We ran r2SCAN on r2SCAN+rVV10 geometries on an O atom (in CH2O2; bonded to H and C; donating an H bond to O) of reacted HCOOH (turned into C2H5O2 (with CH3 from the slab, on Si)) on amorphous SiO2 with 2.1 OSiMe3 and 2.1 OH per nm² (θ = 0.69 nm⁻²) (remark: one small patch, and a learned potential made the glass; the surface is metastable, as it has a lower form; other products may be lower) and found that its initial-state Bader charge of O (no core hole) is -1.19 e, its O Bader charge (core-hole state, incl. hole charge) is -0.73 e and its adsorbate Bader electron gain in the core-hole state (overstates charge transfer) is 0.33.

When a substitutional niobium impurity at the aluminum site (Nb_Al) in corundum (alumina) (q = +2) is calculated with r2SCAN meta-GGA, the average net Bader charge of 3 oxygen atoms at a distance of 1.9 Å from the defect centre is -1.43 e, the average net Bader charge of 3 oxygen atoms at a distance of 2.1 Å from the defect centre is -1.53 e, the Q_Al (Bader, single atom at r = 2.8 Å from the defect centre) is 2.51 e, the average net Bader charge of 3 aluminum atoms at a distance of 2.9 Å from the defect centre is 2.51 e, the average net Bader charge of 3 oxygen atoms at a distance of 3.2 Å from the defect centre is -1.67 e and the average net Bader charge of 2 aluminum atoms at a distance of 3.3 Å from the defect centre is 2.51 e.